Calculated properties

| formula | method | remark | result |
|---|---|---|---|
| amorphous Si22.1B10.1Mg5.2O58.9N3.8 | r2SCAN with HSE06's shift | a learned potential made the glass | theoretical Tauc band gap 6.40 eV; refractive index at a wavelength of 633 nm 1.535 |
| amorphous Bi61Te39 oxide | r2SCAN+rVV10 | a learned potential made the glass | density 7.395 g/cc; Young's modulus 42.7 GPa; mean cation coordination number 4.90; average bond distance 2.221 Å; ΔEf -1.25 eV atom⁻¹ |
| amorphous Si50Al35Y15 oxide | r2SCAN+rVV10 | a learned potential made the glass | density 2.957 g/cc; Young's modulus 88.5 GPa; mean cation coordination number 4.48; average bond distance 1.835 Å; ΔEf -3.17 eV atom⁻¹ |
| amorphous Si28.1Y9.4O46.9N15.6 | r2SCAN+rVV10 | a learned potential made the glass | density 3.342 g/cc; Young's modulus 109 GPa; mean cation coordination number 4.59; average bond distance 1.902 Å; ΔEf -2.65 eV atom⁻¹ |
| amorphous Si21.7Al9.9Ca5.1O63.3 | r2SCAN with HSE06's shift | a learned potential made the glass | theoretical Tauc band gap 6.65 eV; refractive index at a wavelength of 633 nm 1.544 |
| amorphous Ge2S3 | r2SCAN+D3 | a learned potential made the glass | theoretical energy gap excluding band tails 2.02 eV |
| amorphous Ta10.4Zr10.1Y6.2Hf5.9O67.4 | r2SCAN with HSE06's shift | a learned potential made the glass | theoretical Tauc band gap 4.89 eV; refractive index at a wavelength of 633 nm 2.127 |
| amorphous Nb15.4Zr15.4O69.2 | r2SCAN with HSE06's shift | a learned potential made the glass | theoretical Tauc band gap 4.34 eV; refractive index at a wavelength of 633 nm 2.200 |
| amorphous Mg25.5Si16.3O58.2 | r2SCAN | a learned potential made the glass | formation energy E_f -2.927 eV atom⁻¹ |
| amorphous Si24.8Sr12.4Ba7.1O29N26.7 | r2SCAN with HSE06's shift | a learned potential made the glass | theoretical Tauc band gap 4.00 eV; refractive index at a wavelength of 633 nm 1.851 |
| amorphous tungsten-molybdenum-boron (45 at.% W, 15 at.% Mo and 40 at.% B) | r2SCAN | a learned potential made the glass | density 13.92 g/cc; mean coordination number (MCN) 11.3; average bond distance 2.575 Å; ΔEf 0.00306 eV atom⁻¹ |
| amorphous Bi17.9Zr14.3Ta3.6O64.3 | r2SCAN+rVV10 | a learned potential made the glass | density 7.274 g/cc; Young's modulus 76.7 GPa; mean cation coordination number 5.74; average bond distance 2.189 Å; ΔEf -2.52 eV atom⁻¹ |
| amorphous As27Si18S28.6Te26.4 | HSE06 | a learned potential made the glass | theoretical energy gap excluding band tails 2.06 eV |
| amorphous SiCN:H (20 at.% Si, 15 at.% C, 15 at.% N and 50 at.% H, 2.166 g/cm3) | r2SCAN | a learned potential made the glass | static relative permittivity εr 5.68 |
| amorphous Zn30.6W6.6Ge4.1O58.7 | r2SCAN with HSE06's shift | a learned potential made the glass | refractive index at a wavelength of 633 nm 2.007 |
| amorphous Hf80Lu20 oxynitride with 50% N | r2SCAN with HSE06's shift | a learned potential made the glass | theoretical Tauc band gap 3.28 eV; refractive index at a wavelength of 633 nm 2.448 |
| amorphous Si0.167B0.333N0.5:H (40 at.% H, 2.261 g/cm3) | r2SCAN | a learned potential made the glass | static relative permittivity εr 6.93 |
| amorphous antimony-selenium-sulfur (28 at.% Sb, 58 at.% Se and 14 at.% S) | r2SCAN | a learned potential made the glass | static relative permittivity εr 22.5 |
| amorphous Ta17.4Ba8.7Bi8.7O65.2 | r2SCAN+rVV10 | a learned potential made the glass | density 7.377 g/cc; Young's modulus 54.7 GPa; mean cation coordination number 6.10; average bond distance 2.307 Å; ΔEf -2.77 eV atom⁻¹ |
| amorphous As30Ge20Sb20Te30 | r2SCAN+rVV10 | a learned potential made the glass | density 5.423 g/cc; Young's modulus 26.3 GPa; mean coordination number (MCN) 2.94; ΔEf 0.0779 eV atom⁻¹ |
| amorphous Si68Y20B12 oxynitride with 60% N | r2SCAN+rVV10 | a learned potential made the glass | density 3.295 g/cc; Young's modulus 141 GPa; mean cation coordination number 4.26; average bond distance 1.869 Å; ΔEf -1.91 eV atom⁻¹ |
| amorphous Si53Y30Al17 oxide | r2SCAN+rVV10 | a learned potential made the glass | density 3.374 g/cc; Young's modulus 92.0 GPa; mean cation coordination number 4.75; average bond distance 1.925 Å; ΔEf -3.27 eV atom⁻¹ |
| amorphous Al46B27Mg14Si13 oxynitride with 6% N | r2SCAN with HSE06's shift | a learned potential made the glass | theoretical Tauc band gap 5.98 eV; refractive index at a wavelength of 633 nm 1.631 |
| amorphous In23.2Ga16.8O60 | r2SCAN+rVV10 | a learned potential made the glass | density 6.256 g/cc; Young's modulus 113 GPa; mean cation coordination number 5.17; average bond distance 2.056 Å; ΔEf -1.88 eV atom⁻¹ |
| amorphous germanium-antimony-selenium (21 at.% Ge, 25 at.% Sb and 54 at.% Se) | r2SCAN with HSE06's shift | a learned potential made the glass | refractive index at a wavelength of 1550 nm 3.326 |
| amorphous SiB0.5N1.833 (2.791 g/cm3) | r2SCAN | a learned potential made the glass | static relative permittivity εr 7.98 |
| amorphous Si17.2Al14Y7.8O48.8N12.2 | r2SCAN | a learned potential made the glass | static relative permittivity εr 9.85 |
| amorphous silicon-antimony-tellurium-selenium (20 at.% Si, 45 at.% Sb, 30 at.% Te and 5 at.% Se) | r2SCAN+rVV10 | a learned potential made the glass | density 5.266 g/cc; Young's modulus 27.0 GPa; mean coordination number (MCN) 2.91; average bond distance 2.713 Å; ΔEf 0.0565 eV atom⁻¹ |
| amorphous Ti60Nb23Bi17 oxide | r2SCAN+rVV10 | a learned potential made the glass | density 5.217 g/cc; Young's modulus 102 GPa; mean cation coordination number 5.84; average bond distance 2.025 Å; ΔEf -2.92 eV atom⁻¹ |
| amorphous arsenic-antimony-selenium (11 at.% As, 50 at.% Sb and 39 at.% Se) | r2SCAN with HSE06's shift | a learned potential made the glass | refractive index at a wavelength of 1550 nm 4.504 |
| amorphous Si50B43Al7 oxide | r2SCAN+rVV10 | a learned potential made the glass | density 2.023 g/cc; Young's modulus 43.0 GPa; mean cation coordination number 3.57; average bond distance 1.535 Å; ΔEf -2.79 eV atom⁻¹ |
| amorphous Ge19Te47S34 | r2SCAN with HSE06's shift | a learned potential made the glass; this method failed a lab check: Tauc gap, between like materials | theoretical Tauc band gap 0.928 eV |